Computed values

DFT-PBEsol predicts that TiCu2 (001) [Cmcm] (film thickness 10.9 Å) has a specific surface energy of 1.8 J/m2.
DFT-r2SCAN gives neutral antisite As on the S sublattice in Hf3As2S3 [P-62m] (24-atom host supercell) a mean radial shift ⟨Δr⟩ of the defect's first neighbours (negative if inward) of 0.062 Å and a displacement d_max of the most displaced host atom of 0.121 Å.